Simulation summary

MoO3 (Cc), (110) surface by r2SCAN meta-GGA => surface energy 0.36 J/m2
Cu3AsSe4 (I-42m) by r2SCAN meta-GGA => volume 21.4 Å³/atom
Ba3Cu2ScInO5Te2 (Cmmm) by HSE06 hybrid DFT => theoretical least direct gap 1.95 eV, theoretical band gap with spin-orbit coupling 1.72 eV, density 6.49 g/cm³, energy above competing phases -6 meV/atom
triclinic Ca₁₆Hf₁₅TeO₄₈ (No. 1) by r2SCAN meta-GGA => depth of the self-trapped hole's level 2.17 eV, hole self-trapping energy 0.82 eV
cubic SnWO₄ (No. 198) by HSE06 hybrid DFT => theoretical least direct gap 4.75 eV [experiment: band gap 2.6 eV (β, cubic)]
rhombohedral NaGe₃₀MoTe₃₂ (No. 160) by r2SCAN+rVV10 => formation energy -0.05 eV/atom
monoclinic Rb₃BiO (No. 8) by r2SCAN+rVV10 => density 4.52 g/cm³, energy above competing phases 12 meV/atom, cohesive energy 2.53 eV/atom
rhombohedral Pd₃Cu₂ (No. 166), (0001)-oriented surface by RPBE (remark: on (0001), next to Pd) => barrier to splitting gaseous H2 in RPBE 0.30 eV, transition-state energy for splitting H2 in RPBE 0.30 eV, energy of H2's fragments side by side in RPBE -0.60 eV
trigonal CaMgS₂ (No. 156) by r2SCAN+rVV10 => shear modulus 17 GPa, Young's modulus 47 GPa
Ba6SrAgSn8O24 (Amm2) by r2SCANh => magnetic moment 0.03 μB/atom
rhombohedral CeTh₇O₁₆ (No. 166) by DD-r2SCANH with spin-orbit coupling => theoretical band gap 3.99 eV
Ni5OF8 (P-1) by r2SCAN+U => density 4.94 g/cm³, energy above competing phases 61 meV/atom
orthorhombic GaAl₂N₃ (No. 36) by r2SCAN meta-GGA => electronic permittivity by r2SCAN 4.57
tetragonal SrCa₂BiN (No. 123) by DFT (PBEsol) => magnetic moment 0.00 μB/atom
cubic Sc₂RuGa (No. 225), (110)-oriented surface by RPBE (remark: on (110), C next to Sc, H to Ru and Sc) => barrier to splitting gaseous CH4 in RPBE 0.78 eV, transition-state energy for splitting CH4 in RPBE 0.78 eV
hexagonal Zr₃SnN₂ (No. 194) by r2SCAN meta-GGA => magnetic moment 0.00 μB/atom